Calculated properties

## SrGePN3 (space group C2/m)
DFT (r2SCAN) results
ρ_calc: 4.00 g/cm^3
energy above the convex hull of competing phases: 191 meV per atom
atomisation energy per atom: 4.59 eV per atom
N(EF): 0.07 per eV per atom

## Lu2B4O9 (space group Pc)
DFT (r2SCAN) results
ρ_calc: 5.80 g/cm^3
energy above the convex hull of competing phases: 47 meV per atom
atomisation energy per atom: 6.92 eV per atom

## ordered Sc0.8Al0.2N (space group Cmc21)
DFT (r2SCAN) results
ρ_calc: 4.09 g/cm^3
energy above the convex hull of competing phases: 39 meV per atom
atomisation energy per atom: 6.40 eV per atom

## Pd2CuF6 (space group Pbcn)
DFT (r2SCAN) results
ρ_calc: 5.58 g/cm^3
energy above the convex hull of competing phases: 14 meV per atom
atomisation energy per atom: 3.47 eV per atom

## manganese titanate-II
r2SCAN+U results
ρ_calc: 4.65 g/cm^3
energy above the convex hull of competing phases: 37 meV per atom
measured: density 4.68 g/cm³ (LiNbO3 structure (MnTiO3-II))

## brezinaite (Cr3S4) (space group C2/m)
DFT (r2SCAN) results
ρ_calc: 4.03 g/cm^3
energy above the convex hull of competing phases: -11 meV per atom
atomisation energy per atom: 4.20 eV per atom
N(EF): 0.19 per eV per atom
measured: density 4.12 g/cm³ (brezinaite)

## Ni3VP3 (space group P63/mcm)
r2SCAN+rVV10 results
ρ_calc: 5.67 g/cm^3
energy above the convex hull of competing phases: 217 meV per atom
atomisation energy per atom: 4.76 eV per atom
N(EF): 0.51 per eV per atom

## PtMnNiO5 (space group Cc)
r2SCAN+U results
ρ_calc: 7.88 g/cm^3

## TcCuN2 (space group P-6m2)
DFT (r2SCAN) results
ρ_calc: 7.48 g/cm^3
atomisation energy per atom: 5.04 eV per atom

## Cs2ErGaBr6 (space group P21/c)
r2SCAN+rVV10 results
ρ_calc: 4.44 g/cm^3
energy above the convex hull of competing phases: 53 meV per atom

## AuSrP (space group P63/mmc)
DFT (r2SCAN) results
ρ_calc: 7.55 g/cm^3
energy above the convex hull of competing phases: -106 meV per atom
atomisation energy per atom: 3.92 eV per atom
N(EF): 0.04 per eV per atom

## cubic magnesium germanide
DFT (r2SCAN) results
ρ_calc: 3.12 g/cm^3
energy above the convex hull of competing phases: -101 meV per atom
atomisation energy per atom: 2.79 eV per atom
measured: density 3.086 g/cm³

## Mn2Fe2Ir2AlB2 (space group Cmmm)
DFT (r2SCAN) results
ρ_calc: 10.78 g/cm^3
energy above the convex hull of competing phases: 65 meV per atom
atomisation energy per atom: 5.57 eV per atom
N(EF): 0.29 per eV per atom

## lithium cuprate (Li2CuO2) (space group Immm)
r2SCAN+U+rVV10 results
ρ_calc: 3.78 g/cm^3
energy above the convex hull of competing phases: -44 meV per atom
measured: density 3.68 g/cm³ (single crystal, X-ray diffraction)

## Mo2Zn3N4 (space group R-3m)
DFT (r2SCAN) results
ρ_calc: 7.24 g/cm^3
energy above the convex hull of competing phases: 80 meV per atom
atomisation energy per atom: 4.18 eV per atom
N(EF): 0.08 per eV per atom

## Zn11Hf3 (space group Immm)
DFT (r2SCAN) results
ρ_calc: 9.61 g/cm^3
energy above the convex hull of competing phases: 14 meV per atom
atomisation energy per atom: 2.73 eV per atom
N(EF): 0.41 per eV per atom

## Sc3LuO6 (space group R3)
DFT (r2SCAN) results
ρ_calc: 5.44 g/cm^3
energy above the convex hull of competing phases: 11 meV per atom
atomisation energy per atom: 7.19 eV per atom

## YCu3O3 (space group R-3c)
DFT (r2SCAN) results
ρ_calc: 5.68 g/cm^3
atomisation energy per atom: 5.04 eV per atom

## HfBiYO5 (space group P21), no spin
r2SCAN+rVV10 results
ρ_calc: 8.24 g/cm^3
atomisation energy per atom: 6.56 eV per atom

## Mn2WN3 (space group Cm)
DFT (r2SCAN) results
ρ_calc: 7.52 g/cm^3
energy above the convex hull of competing phases: 66 meV per atom
atomisation energy per atom: 5.35 eV per atom

## MoTi3C4 (space group R-3m)
DFT (r2SCAN) results
ρ_calc: 5.88 g/cm^3
energy above the convex hull of competing phases: 62 meV per atom
atomisation energy per atom: 7.02 eV per atom
N(EF): 0.24 per eV per atom

## Tl5Au2Tc (space group P21/m)
DFT (r2SCAN) results
ρ_calc: 12.29 g/cm^3
energy above the convex hull of competing phases: 46 meV per atom
atomisation energy per atom: 2.94 eV per atom
N(EF): 0.47 per eV per atom

## PtCoBaO4 (space group P4/mbm)
r2SCAN+U results
ρ_calc: 6.33 g/cm^3
energy above the convex hull of competing phases: 272 meV per atom
N(EF): 0.22 per eV per atom

## WScAs3 (space group Pnma)
r2SCAN+rVV10 results
ρ_calc: 8.28 g/cm^3
energy above the convex hull of competing phases: 287 meV per atom
atomisation energy per atom: 4.77 eV per atom
N(EF): 0.50 per eV per atom

## Cs4K4CrO5(N3)3F (space group P1)
r2SCAN+rVV10 results
ρ_calc: 3.24 g/cm^3
energy above the convex hull of competing phases: 39 meV per atom
atomisation energy per atom: 4.01 eV per atom

## RhTc3 (space group P63/mmc)
DFT (r2SCAN) results
ρ_calc: 11.73 g/cm^3
energy above the convex hull of competing phases: -76 meV per atom
atomisation energy per atom: 6.23 eV per atom
N(EF): 0.88 per eV per atom

## TcReLaNaO6 (space group R3)
DFT (r2SCAN) results
ρ_calc: 7.51 g/cm^3
atomisation energy per atom: 5.83 eV per atom

## ScAs3S6 (space group R3)
r2SCAN+rVV10 results
ρ_calc: 2.92 g/cm^3
energy above the convex hull of competing phases: 78 meV per atom
atomisation energy per atom: 3.79 eV per atom

## Y2MgTe4 (space group Fd-3m)
DFT (r2SCAN) results
ρ_calc: 4.80 g/cm^3
energy above the convex hull of competing phases: 10 meV per atom
atomisation energy per atom: 4.23 eV per atom

## CrP2N5 (space group P1)
r2SCAN+rVV10 results
ρ_calc: 3.05 g/cm^3
energy above the convex hull of competing phases: 61 meV per atom
atomisation energy per atom: 4.84 eV per atom

## Ag2CuSbO4 (space group P1)
r2SCAN+rVV10 results
ρ_calc: 7.50 g/cm^3
energy above the convex hull of competing phases: 46 meV per atom
atomisation energy per atom: 3.98 eV per atom
N(EF): 0.19 per eV per atom

## TcVNaO5 (space group C2/c)
DFT (r2SCAN) results
ρ_calc: 4.12 g/cm^3
atomisation energy per atom: 5.46 eV per atom